DFT results

| formula | symmetry | method | remark | energy of mixing from HfNiSn and HfNiGe in the F-43m structure [meV/atom] |
|---|---|---|---|---|
| Hf2Ni2SnGe | P-4m2, tetragonal | LAK | doubtful: it includes the strain energy of another functional's geometry | 31.23 |